First-principles data

crystal	space group	system	method	result
Hg3MgSe4	R3m	-	PET-OMat-S (machine-learned potential)	minimum optical phonon frequency ω_min at the Γ point (imaginary modes negative) 20.17 cm^-1
Ti₂PdAu₃	P4mm	-	DFT-HSE06	minimum optical phonon frequency ω_min at the Γ point (imaginary modes negative) 61.75 cm^-1
Sn₃GeO₈	P4̄m2	-	DFT-PBEsol	minimum optical phonon frequency ω_min at the Γ point (imaginary modes negative) 52.10 cm^-1; direction-averaged optical dielectric constant 4.273; orientationally averaged refractive index in the long-wavelength limit 2.067; optical anisotropy Δn (n_e − n_o) 0.011
ZrNbSi2Sb2	P4mm	-	DFT-HSE06	minimum optical phonon frequency ω_min at the Γ point (imaginary modes negative) 114.2 cm^-1
Ga₃AlAs₂Sb₂	P3m1	-3% biaxial strain parallel to (112̄0), zero out-of-plane strain	PET-MAD-S 1.6 (machine-learned potential)	minimum optical phonon frequency ω_min at the Γ point (imaginary modes negative) 39.92 cm^-1
TaW₃Ni₂	Fmm2	-	DFT-r2SCAN	minimum optical phonon frequency ω_min at the Γ point (imaginary modes negative) 71.73 cm^-1
chalcopyrite AgGaS2	I-42d	-3% biaxial strain in the (001) plane	DFT-PBEsol	minimum optical phonon frequency ω_min at the Γ point (imaginary modes negative) 34.54 cm^-1
ScZrP₂	R3̄m	-	DFT-HSE06	minimum optical phonon frequency ω_min at the Γ point (imaginary modes negative) 178.6 cm^-1
CuAl₄InO₈	R3m	constrained to the CuAl₄GaO₈ lattice	DFT-HSE06	minimum optical phonon frequency ω_min at the Γ point (imaginary modes negative) 105.8 cm^-1
SiGe₉	I4̄m2	-1.6% uniaxial strain parallel to [110]	GFN1-xTB (tight binding)	minimum optical phonon frequency ω_min at the Γ point (imaginary modes negative) 49.17 cm^-1
ZrNbSn	I4/mmm	+1% biaxial strain in the (110) plane	DFT-HSE06	minimum optical phonon frequency ω_min at the Γ point (imaginary modes negative) 89.38 cm^-1
antiperovskite Sr₃SnO	Pm3̄m	-0.8% uniaxial strain parallel to [001]	DFT-PBEsol	minimum optical phonon frequency ω_min at the Γ point (imaginary modes negative) 84.23 cm^-1
SnPt₂Se₆	P3̄m1	+1.5% biaxial strain parallel to (0001), zero out-of-plane strain	r²SCAN+D3(BJ)	minimum optical phonon frequency ω_min at the Γ point (imaginary modes negative) 19.27 cm^-1
Au2SnSb	R-3m	+1.5% biaxial strain in the (11-20) plane, other dimensions held	PET-OMat-S (machine-learned potential)	minimum optical phonon frequency ω_min at the Γ point (imaginary modes negative) 56.11 cm^-1
RhSn₂	I4/mcm	(110) plane strained biaxially by +2%	DFT-HSE06	minimum optical phonon frequency ω_min at the Γ point (imaginary modes negative) 88.54 cm^-1
Hf₂SnS₆	P3̄m1	at p = 0.5 GPa	HSE06+D3	minimum optical phonon frequency ω_min at the Γ point (imaginary modes negative) 16.23 cm^-1